- ordered Ta0.5Nb0.5MoIr2Si2 (Pm, No. 6): RPBE (remark: doubtful: it includes the strain energy of another functional's geometry) ΔH_mix relative to TaMoIr2Si2 (Pmc21) and NbMoIr2Si2 (Pmc21) -0.449 meV/atom